Simulation summary

At the HSE06 level, a 2D sheet of chromium sulfide chloride (two layers, parallel, Cl over Cr) shows a theoretical Eg of 2.35 eV.
According to PBEsol, orthorhombic ErGdB3C2 [Pmmm, #47] (2 + 2 superlattice) has a ΔHf of -0.51 eV per atom.
At the r²SCAN level, YLu [P-3m1] (4 + 4 superlattice) shows a ΔHf of 0.01 eV per atom.
According to r²SCAN, hexagonal InAlV4C2 [P-6m2, #187] (1 + 1 superlattice) has a volume of 12.6 Å3/atom.
At the HSE06 level, monoclinic Bi2Fe2Sr2N [C2/m, #12] (remark: not the ground state; doubtful: it includes the strain energy of another functional's geometry) shows a ΔHf of -0.28 eV per atom.
According to r²SCAN, tetragonal ZnLaSi [I41md, #109] has a ΔHf of -0.71 eV per atom.
At the MACE-MPA-0 (machine-learned potential) level, hexagonal Ni2Pt2CoFe [P-6m2, #187] (1 + 1 superlattice) shows a G_Hill of 80.56 GPa, an E_Hill of 213.8 GPa, a C11 of 338.3 GPa, a C12 of 158.6 GPa, a C13 of 114.1 GPa and a C33 of 402.2 GPa.
At the r²SCAN level, orthorhombic CuZrSi [Pnma, #62] shows a ΔHf of -0.71 eV per atom.